LiFeGe in P21/m, element: Fe
functional: r²SCAN, contact part
contact hyperfine field at Fe: 11.4 T